Computed values

Q: What does r2SCAN give for amorphous Si62Y38 oxide (remark: a learned potential made the glass)?
A: The static relative permittivity is 8.674.

Q: What does r2SCAN give for melt-quenched amorphous S<sub>72</sub>As<sub>19</sub>Ge<sub>9</sub> (remark: a learned potential made the glass)?
A: The static relative permittivity is 6.624.

Q: What does r2SCAN give for melt-quenched amorphous ZnO-Ga<sub>2</sub>O<sub>3</sub> (27.4 mol% Ga<sub>2</sub>O<sub>3</sub>, balance ZnO) (remark: a learned potential made the glass)?
A: The static relative permittivity is 11.780.

Task: estimate the r2SCAN result for amorphous Si79Y21 oxide (remark: a learned potential made the glass).
Answer: static relative permittivity 6.010

Task: estimate the r2SCAN result for melt-quenched amorphous Zr<sub>0.54</sub>Al<sub>0.46</sub>O<sub>0.79</sub>N<sub>0.65</sub> (remark: a learned potential made the glass).
Answer: static relative permittivity 20.694

Task: estimate the r2SCAN result for melt-quenched amorphous Al<sub>2</sub>O<sub>3</sub>/P<sub>2</sub>O<sub>5</sub>-doped SiO<sub>2</sub> (5.5 mol% Al<sub>2</sub>O<sub>3</sub> and 4.4 mol% P<sub>2</sub>O<sub>5</sub>) (remark: a learned potential made the glass).
Answer: static relative permittivity 4.056

Q: What does r2SCAN give for amorphous Si15Ge6Se54Te25 (remark: a learned potential made the glass)?
A: The static relative permittivity is 9.546.

Q: What does r2SCAN give for melt-quenched amorphous Al<sub>2</sub>O<sub>3</sub>/MgO-doped SiO<sub>2</sub> (18.3 mol% Al<sub>2</sub>O<sub>3</sub> and 5.9 mol% MgO) (remark: a learned potential made the glass)?
A: The static relative permittivity is 4.977.

Q: What does r2SCAN give for melt-quenched amorphous Se<sub>53</sub>Ge<sub>34</sub>Sn<sub>13</sub> (remark: a learned potential made the glass)?
A: The static relative permittivity is 24.243.

Task: estimate the r2SCAN result for amorphous H37Si37N26 at 2.243 g/cm³ (remark: a learned potential made the glass).
Answer: static relative permittivity 7.007

Q: What does r2SCAN give for melt-quenched amorphous ZnO-Al<sub>2</sub>O<sub>3</sub>-HfO<sub>2</sub>-In<sub>2</sub>O<sub>3</sub> (18.6 mol% HfO<sub>2</sub>, 16.8 mol% Al<sub>2</sub>O<sub>3</sub> and 7.5 mol% In<sub>2</sub>O<sub>3</sub>, balance ZnO) (remark: a learned potential made the glass)?
A: The static relative permittivity is 12.698.

Task: estimate the r2SCAN result for melt-quenched amorphous HfO<sub>2</sub>-SiO<sub>2</sub>-Lu<sub>2</sub>O<sub>3</sub> (32.6 mol% SiO<sub>2</sub> and 8.7 mol% Lu<sub>2</sub>O<sub>3</sub>, balance HfO<sub>2</sub>) (remark: a learned potential made the glass).
Answer: static relative permittivity 13.248

Task: estimate the r2SCAN result for melt-quenched amorphous Si<sub>0.42</sub>N<sub>0.39</sub>H<sub>0.19</sub> (mass density 2.081 g cm⁻³) (remark: a learned potential made the glass).
Answer: static relative permittivity 6.816

Q: What does r2SCAN give for melt-quenched amorphous Se<sub>66</sub>Si<sub>21</sub>As<sub>13</sub> (remark: a learned potential made the glass)?
A: The static relative permittivity is 6.919.

Q: What does r2SCAN give for amorphous Ta80Hf20 oxide (remark: a learned potential made the glass)?
A: The static relative permittivity is 16.939.

Q: What does r2SCAN give for melt-quenched amorphous Ta<sub>2</sub>O<sub>5</sub>-HfO<sub>2</sub>-Y<sub>2</sub>O<sub>3</sub> (41.3 mol% HfO<sub>2</sub> and 10.3 mol% Y<sub>2</sub>O<sub>3</sub>, balance Ta<sub>2</sub>O<sub>5</sub>) (remark: a learned potential made the glass)?
A: The static relative permittivity is 16.614.